Calculated properties

r2SCAN+rVV10 gives HgPb₃Cs₂Br₈ (R3m) a volume of 43 Å³ per atom. r2SCAN+U gives NpIn₂Cl₆ (P4₂/mnm) a volume of 36 Å³ per atom.